removal of one hydrogen atom from an isolated SnHBr$_2$ molecule to leave SnBr$_2$ by B2GP-PLYP-D3(BJ)//ωB97X-D3(BJ) (remark: not checked against measurements) => bond cleavage energy at 0 K 0.95 eV
a-ZrO$_2$/a-Al$_2$O$_3$ stack, mean line of the regular O atoms inside the amorphous Al2O3 in a stack by HSE06 ΔSCF (remark: one small model of the interface; includes this model's interface dipole) => XPS binding energy of O 1s from the valence-band edge of amorphous ZrO$_2$, with single-line calibration to experiment 528.09 eV
gas-phase reaction V(SMe)4 → V(SMe)3 + SMe by PBE0-D3(BJ) (remark: not checked against measurements) => bond dissociation enthalpy at 298 K 247.6 kJ/mol, entropy of reaction, ΔS$_{rxn}$ (T = 298 K, P = 1 bar) 170 J/(mol K)
clean NiSi(010) (Pnma setting, b the shortest axis), C atom (bonded to 2 C and N; one of 2 alike) of intact adsorbed benzotriazole, coverage 0.89 per nm² by RPBE ΔSCF on r²SCAN+rVV10 geometries (remark: not checked against measurements; the thin slab distorts; the surface is metastable, as it has a lower form) => core-level C 1s binding-energy shift (relative to C bonded to N and 2 C in gaseous benzotriazole, 1.38, 1.40 and 1.41 Å from its heavy neighbours, after adding the adsorbate-free surface's work function) -1.03 eV
clean AlN(10$\bar{1}$0) slab, N atom (bonded to 2 C and Si, and to Al of the surface; one of 2 alike) of intact adsorbed SiH(NMe2)3, coverage 1.08 per nm² by PBEsol ΔSCF on r²SCAN+rVV10 geometries (remark: its lab check passed, but had no case like this; at best metastable, as a reacted form is lower) => nitrogen 1s ionisation energy referred to the adsorbate-free surface's vacuum level after calibration against a single measured line 405.50 eV, XPS chemical shift of N 1s from the substrate component 4.15 eV
TiN (100), bare, reaction iPrOH → C3H7O* + H* (by C-H scission, on the surface's metal atoms; iPrOH = isopropanol), 1.16 nm² cell by rev-vdW-DF2//r²SCAN+rVV10 (remark: r2SCAN+rVV10 missed its lab check on barriers) => E$_{TS}$ − E(separated reactants) 1.01 eV
clean InN(10-10), reaction Mg (adatom) + In (top layer) → Mg (top layer) + In (adatom) (an adatom's exchange into the top layer), 1.61 nm² cell by transition-state theory on HSE06-D3(BJ)//r²SCAN+rVV10 (remark: not checked against measurements) => log10 of k in 1/s for the activated step at a temperature of 400 °C 6.7, log10 of k in 1/s for the activated step at a temperature of 550 °C 7.8, log10 of k in 1/s for the activated step at a temperature of 700 °C 8.6
α-cristobalite SiO2(101) with 4.9 single silanols per nm², reaction O-Hf(NEtMe)3* + glycol → O-Hf(NEtMe)2(OCH2CH2OH)* + HNEtMe (co-reactant's ligand exchange; following O-H* + Hf(NEtMe)4 → O-Hf(NEtMe)3* + HNEtMe; the grafted Hf is bonded to one O and one OH of the surface), 1.63 nm² cell by ωB97M-V//r²SCAN+rVV10 (remark: r2SCAN+rVV10 missed its lab check on barriers) => barrier height referenced to the adsorbed state 0.22 eV, saddle-point energy relative to the separated reactants -0.81 eV, reverse reaction barrier relative to the adsorbed product state 1.00 eV, energetic span δE, max(E$_j$ − E$_i$) with state j after state i, desorption included 0.89 eV
rock salt GaN with Zn on 6.25% of the cation sites and compensating vacancies on 2.08% of the N sites, stress-free, one quasi-random Ga45Zn3N47 cell by DFT-LDA (remark: not checked against measurements) => lattice parameter a 4.194 Å
the reaction SiBr3Cl* → SiBr2Cl* + Br* on Si-terminated tetragonal MoSi2(112) by harmonic transition-state theory on r²SCAN+rVV10//rev-vdW-DF2 (remark: the same calculation in rev-vdW-DF2 missed its lab check on barriers) => base-10 logarithm of the forward reaction rate constant in s⁻¹ at 200 °C 7.0, base-10 logarithm of the forward reaction rate constant in s⁻¹ at 300 °C 8.0, base-10 logarithm of the forward reaction rate constant in s⁻¹ at 400 °C 8.6, log10(k$_{rev}$/s⁻¹) at 300 °C, per site at unit coverages -7.0, log10 of the reactive sticking probability at 300 °C -4.6
rs-GaN with 16.7 cation% Zn and 8.33 cation% Nb, stress-free, one quasi-random Ga36Zn8Nb4N48 cell by DFT-LDA (remark: not checked against measurements) => lattice parameter a 4.229 Å
cubic Mo (space group Im$\bar{3}$m), Mo vacancy at the unstable stacking fault for 1/2[1$\bar{1}$1](110) slip by r2SCAN meta-GGA => relaxation volume Ω$_{rel}$ in the bulk-like region distant from the fault -5.8 Å3
clean Ru(0001) surface, HfCl4 adsorbed on a full inhibitor layer of benzenethiol (bound by PhSH → C6H5* + S* + ½ H2; 1.9 per nm²), less one molecule per cell,, 1.57 nm² cell by transition-state theory on optB88-vdW//r²SCAN+rVV10 (remark: not checked against measurements; with estimated vibrations) => E$_a$(molecular desorption, 250 °C) in the Arrhenius rate law 2.31 eV, 150 °C rate constant for desorption as the intact molecule, as log10(k/s⁻¹) -9.9, 250 °C rate constant for desorption as the intact molecule, as log10(k/s⁻¹) -4.6, 350 °C rate constant for desorption as the intact molecule, as log10(k/s⁻¹) -1.1
Ir(CH$_3$C(O)CC(CH$_3$)O)(ads) on Ir(211) by rev-vdW-DF2 => q$_{ads}$ (Bader) -0.50 e, ΔΦ$_{ads}$ at an area of 1.09 nm² per adsorbate -0.77 eV, highest harmonic vibrational frequency of the adsorbate 3061 1/cm
gas-phase dissociative ionization e⁻ + Ti(MeCp)Cl3 → TiCl3 + MeCp⁺ + 2 e⁻ by PBE0-D3(BJ)//ωB97X-D3(BJ) (remark: not checked against measurements; a ground state's spin is unsure) => thermodynamic threshold energy at 0 K 11.01 eV
cubic Si (space group Fd$\bar{3}$m), in uniaxial strain normal to (111), lateral lattice held by r2SCAN meta-GGA => volume strain ε$_V$ in tension at ε = 1.2% 1.2 %, volume strain ε$_V$ in tension at ε = 3% 3.0 %, volume strain ε$_V$ in tension at ε = 6% 6.0 %, volume strain ε$_V$ in tension at ε = 9% 9.0 %, volume strain ε$_V$ in tension at ε = 12% 12.0 %, volume strain ε$_V$ in tension at ε = 15% 15.0 %